Computed values

Task: estimate the DFT (PBE) result for the (001) surface of rock-salt TiN [Fm-3m] (8.5 Å film).
Answer: electron work function 2.8 eV
In experiments on TiN (Fm-3m), the work function is 3.74 eV (approximate value).

Q: What does DFT (PBEsol) give for tetragonal CoCu [P4/mmm] (remark: doubtful: it includes the strain energy of another functional's geometry)?
A: The ΔE_mix vs. Fm-3m Cu and Fm-3m Co is 177.1 meV atom⁻¹.

Q: What does DFT (LDA) give for a 2D sheet of rhombohedral TiFeI₆ [R3] (2 layers)?
A: The electron work function is 5.4 eV.

Q: What does r2SCAN+D3(BJ) give for a neutral vacancy on the Se sublattice (site 5 of 6) in monoclinic HfTaSe₃Te [Pm] (24-atom cell)?
A: The average outward displacement of the defect's nearest neighbors is 0.369 Å and the maximum displacement of a host atom from its unrelaxed position is 0.481 Å.

Q: What does DFT (PBEsol) give for PtAg3Cu4 [R3m]?
A: The cell volume per atom is 14 Å3/atom.

Q: What does DFT (PBE) give for a neutral vacancy on the Al sublattice (site 4 of 5) in trigonal TaMnAl₁₀ [P312] (36-atom cell, from the pure elements) (remark: doubtful: it includes the strain energy of another functional's geometry)?
A: The formation enthalpy is 1.3 eV.

Q: What does PET-OMAD-S+D3(BJ) (machine-learned potential) give for orthorhombic ordered Ga₀.₇₅In₀.₂₅N [Pmc2₁]?
A: The cell volume per atom is 12 Å3/atom.

Q: What does DFT (PBE) give for TiSnSi8C10 [R3m] (remark: doubtful)?
A: The modulus of rigidity (Hill average) is 130.5 GPa, the E_Hill is 319.6 GPa, the single-crystal elastic constant C11 is 410.5 GPa, the single-crystal elastic constant C12 is 100.3 GPa, the single-crystal elastic constant C13 is 64.10 GPa and the single-crystal elastic constant C33 is 460.6 GPa.

Q: What does rev-vdW-DF2 give for a sheet of WMoSe3Te [Pmn21] (1 layer) (remark: doubtful: it includes the strain energy of another functional's geometry)?
A: The E_form is -0.4 eV per atom.

Q: What does DFT (PBE) give for a (100)-oriented tetragonal YPd₂Sb₂ surface [P4/nmm] (6.7 Å film)?
A: The average nearest-neighbor distance ⟨d_NN⟩ is 2.715 Å, the distance between the top and bottom atomic planes of the slab is 5.550 Å and the shortest interatomic distance d_min is 2.566 Å.

Task: estimate the DFT (PBE) result for zinc-blende HfC.
Answer: cell volume per atom 16 Å3/atom

Q: What does DFT (LDA) give for P substituting for Si (site 6 of 8) in GeSi4 [Cm] (1 in 24) (remark: doubtful: it includes the strain energy of another functional's geometry)?
A: The substitutional energy is 0.2 eV.